Computed values

| crystal | symmetry | theory | result |
|---|---|---|---|
| LaMnGa₃ | Pm3̄m, No. 221 | r2SCAN | net magnetization 0.00 μ_B/atom |
| C₁₀H₁₀Cl₁₀Cu₃N₂ | P1̄, No. 2 | r²SCAN+rVV10 | ΔE_f -0.36 eV/atom |
| Pt₂NiGe | I4/mcm, No. 140 | HSE06 | calculated band gap E_g 0.00 eV |
| La₃SeS₃ | R3̄, No. 148 | r²SCAN+rVV10 | zz component of the La electric-field-gradient tensor in its principal axis system 2.52 ×10²¹ V/m²; lanthanum electric field gradient (EFG) asymmetry parameter 0.89; La NQCC (absolute value) 12.6 MHz; highest NQR transition frequency for La 2.47 MHz; zz component of the Se electric-field-gradient tensor in its principal axis system 0.05 ×10²¹ V/m²; selenium electric field gradient (EFG) asymmetry parameter 0.00 |
| Co7Ni | Fm-3m | r2SCAN | G 91.7 GPa; modulus of elasticity 240 GPa; lateral contraction ratio ν 0.31; theoretical density 9.09 g cm⁻³; bulk modulus B 211 GPa; universal anisotropy factor A_U 2.3 |
| AgCuCdGeSe4 | I-4 | r²SCAN+rVV10 | G 18.1 GPa; modulus of elasticity 49.5 GPa; lateral contraction ratio ν 0.37; theoretical density 5.75 g cm⁻³; bulk modulus B 61.6 GPa; universal anisotropy factor A_U 0.94 |
| NiAsO₂ | R3̄m, No. 166 | r²SCAN+U | net magnetization 0.45 T; spin polarization at the Fermi level 27 % |
| Ru₅Sn₇ | I4mm, No. 107 | r2SCAN | G 56.7 GPa; modulus of elasticity 150 GPa; lateral contraction ratio ν 0.33; theoretical density 9.45 g cm⁻³; bulk modulus B 142 GPa; universal anisotropy factor A_U 0.12 |